Q: What does ωB97X-D3(BJ) give for the product complex of the gas-phase abstraction Al(CH3CH(CH3)O)(CH3)2 + NH2 → Al(CH3CH(CH3)O)(CH2)(CH3) + NH3 (doublet state)?
A: The r_C–H (bond cleaved in the reaction) is 3.12 angstrom, the Mayer bond order of the C–H bond broken in the reaction is 0.00, the N–H distance (bond formed in the reaction) is 1.01 angstrom and the bond order (Mayer) of the N–H bond formed on going from reactants to products is 0.96.

Task: estimate the ωB97X-D3(BJ) result for the reactant complex of the gas-phase abstraction Cu(iPr-amd) + NH2 → Cu(CH3CH(CH3)NC(CH3)NC(CH3)CH3) + NH3 (doublet; iPr-amd: N,N'-diisopropylacetamidinate).
Answer: r_C–H (bond cleaved in the reaction) 1.10 angstrom, Mayer bond order of the C–H bond broken in the reaction 0.90, N–H distance (bond formed in the reaction) 5.38 angstrom and bond order (Mayer) of the N–H bond formed on going from reactants to products 0.00